Q: What does DFT-HSE06 give for tetragonal AgEuTeF (space group No. 129) (-1.5% uniaxial strain along [110])?
A: The magnetic moment is 1.75 μB/atom.

Q: What does HSE06+D3 give for C4Cl3CoO4Sn (space group R3)?
A: The a-axis length is 10.12 Å, the c-axis lattice parameter is 9.257 Å, the density ρ is 2.401 g/cm3 and the avg. NN distance r$_{NN}$ is 1.554 Å.